Computed values

At the the study of adsorption in HSE06+D4 (starting from r2SCAN's structures) level, the (01-12) surface plane of ZrNb2C3 (P-3m1) shows an adsorption energy of O by HSE06+D4 of -0.017 eV.